Computed values

anti-K2NiF4-type Sr$_{4}$Sb$_{2}$O | HSE06 + SOC | Seebeck coefficient at zero doping and T = 600 K: -341 μV/K
NdCsTe$_{2}$ in R$\bar{3}$m | r²SCAN + SOC | intrinsic S$_{aa}$(600 K): 29 μV/K
InI in Cmcm | r²SCAN + SOC | Seebeck coefficient at zero doping and T = 600 K: -27 μV/K
GaIn$_{2}$BiS$_{6}$ in P2$_{1}$/m | r²SCAN + SOC | thermoelectric power of the undoped crystal along its lowest-resistivity direction at 900 K: -586 μV/K | 900 K undoped thermopower along the axis of second-highest σ: 438 μV/K | Seebeck coefficient S of the undoped material at 900 K along the principal axis of lowest conductivity: -496 μV/K
Sc$_{2}$Se$_{3}$ in C2/m | HSE06 + SOC | Seebeck coefficient S of the undoped material at 600 K along the principal axis of lowest conductivity: 60 μV/K
Sc$_{2}$S$_{3}$ in Fddd | r²SCAN + SOC | intrinsic S$_{aa}$(600 K): -340 μV/K | intrinsic b-axis thermopower at 600 K: -338 μV/K | intrinsic Seebeck coefficient along the c axis at 600 K: -227 μV/K
As$_{8}$Te$_{9}$ in R$\bar{3}$m | r²SCAN + SOC (remark: The undoped crystal's own electrons and holes change the coefficient by 10 μV/K or more up to 10¹⁹ per cm³ at 300 K, up to 10²⁰ at 600 K and up to 10²⁰ at 900 K, and the second set's often at heavier doping and lower temperature too. Those values, of which some even have their sign reversed, hang on the overlap, and on giving electrons and holes the same relaxation time. r2SCAN can close a real gap. HSE06 gives these bands no gap) | Seebeck coefficient at zero doping and T = 600 K: -19 μV/K | Seebeck coefficient at zero doping and T = 900 K: -35 μV/K
IrPTe in Pbca | r²SCAN + SOC (remark: The undoped crystal's own electrons and holes change the coefficient by 10 μV/K or more up to 10¹⁸ per cm³ at 900 K, and the second set's often at heavier doping and lower temperature too. Those values hang on the gap, and on giving electrons and holes the same relaxation time. r2SCAN usually makes a gap too narrow. HSE06 gives these bands a gap of 1.54 eV) | intrinsic S$_{aa}$(900 K): 37 μV/K
HfGeTe in P4/nmm | HSE06 + SOC | intrinsic S$_{aa}$(300 K): 2 μV/K | intrinsic S$_{aa}$(600 K): 2 μV/K | intrinsic S$_{aa}$(900 K): 5 μV/K | intrinsic Seebeck coefficient along the c axis at 300 K: -7 μV/K | intrinsic Seebeck coefficient along the c axis at 600 K: -14 μV/K | intrinsic Seebeck coefficient along the c axis at 900 K: -18 μV/K
ordered Hg$_{0.2}$Cd$_{0.8}$S in R3m | HSE06 + SOC | Seebeck coefficient at zero doping and T = 900 K: -627 μV/K
CuLaCaSe$_{2}$S in Cmcm | HSE06 + SOC | intrinsic Seebeck coefficient along the c axis at 900 K: -251 μV/K
BaLaAuTe2Se in Cmcm | HSE06 + SOC | Seebeck coefficient at zero doping and T = 600 K: 85 μV/K | Seebeck coefficient at zero doping and T = 900 K: 2 μV/K
NbSeCl$_{3}$ in P2/c | HSE06 + SOC | thermoelectric power of the undoped crystal along its lowest-resistivity direction at 900 K: -342 μV/K
2-MnP4 in P-1 | HSE06 + SOC | Seebeck coefficient at zero doping and T = 900 K: -260 μV/K
3R-Lu$_{2}$CCl$_{2}$ | r²SCAN + SOC (remark: The undoped crystal's own electrons and holes change the coefficient by 10 μV/K or more up to 10¹⁹ per cm³ at 900 K, and the second set's often at heavier doping and lower temperature too. Those values hang on the gap, and on giving electrons and holes the same relaxation time. r2SCAN usually makes a gap too narrow. HSE06 gives these bands a gap of 1.68 eV) | intrinsic Seebeck coefficient along the c axis at 600 K: 23 μV/K | intrinsic Seebeck coefficient along the c axis at 900 K: -35 μV/K
21H-SiC | r²SCAN + SOC | intrinsic S$_{aa}$(900 K): -723 μV/K
Pb2Bi2Se5 in P-3m1 | HSE06 + SOC | intrinsic S$_{aa}$(600 K): -57 μV/K | intrinsic S$_{aa}$(900 K): -17 μV/K
Cd$_{2}$SrP$_{2}$ in P$\bar{3}$m1 | HSE06 + SOC | Seebeck coefficient at zero doping and T = 900 K: -395 μV/K
AlAsS$_{3}$ in C2/m | HSE06 + SOC | Seebeck coefficient at zero doping and T = 900 K: -672 μV/K
Mg2TiIr5B2 in P4/mbm | r²SCAN + SOC (remark: The undoped crystal's own electrons and holes change the coefficient by 10 μV/K or more up to 10²¹ per cm³ at 300 K, up to 10²¹ at 600 K and up to 10²¹ at 900 K, and the second set's often at heavier doping and lower temperature too. Those values hang on the overlap, and on giving electrons and holes the same relaxation time. r2SCAN can close a real gap) | intrinsic S$_{aa}$(300 K): 1 μV/K | intrinsic S$_{aa}$(600 K): 3 μV/K | intrinsic S$_{aa}$(900 K): 5 μV/K
samarium iridium boride SmIr₃B₂ in P6/mmm | HSE | intrinsic S$_{aa}$(300 K): -2 μV/K | intrinsic S$_{aa}$(600 K): -5 μV/K | intrinsic S$_{aa}$(900 K): -8 μV/K | intrinsic Seebeck coefficient along the c axis at 300 K: -8 μV/K | intrinsic Seebeck coefficient along the c axis at 600 K: -14 μV/K | intrinsic Seebeck coefficient along the c axis at 900 K: -21 μV/K
SrSnP in P4/nmm | HSE06 + SOC | intrinsic S$_{aa}$(600 K): -5 μV/K
YBa$_{2}$GeS$_{5}$ in Cmc2$_{1}$ | r²SCAN + SOC (remark: The undoped crystal's own electrons and holes change the coefficient by 10 μV/K or more up to 10²¹ per cm³ at 300 K, up to 10²¹ at 600 K and up to 10²¹ at 900 K, and the second set's often at heavier doping and lower temperature too. Those values, of which some even have their sign reversed, hang on the overlap, and on giving electrons and holes the same relaxation time. r2SCAN can close a real gap) | intrinsic Seebeck coefficient along the c axis at 300 K: 9 μV/K | intrinsic Seebeck coefficient along the c axis at 600 K: 19 μV/K | intrinsic Seebeck coefficient along the c axis at 900 K: 26 μV/K
AgSbS in Pnma | r²SCAN + SOC (remark: The undoped crystal's own electrons and holes change the coefficient by 10 μV/K or more up to 10¹⁸ per cm³ at 300 K, up to 10¹⁹ at 600 K and up to 10²⁰ at 900 K, and the second set's often at heavier doping and lower temperature too. Those values, of which some even have their sign reversed, hang on the gap, and on giving electrons and holes the same relaxation time. r2SCAN usually makes a gap too narrow) | Seebeck coefficient at zero doping and T = 300 K: -8 μV/K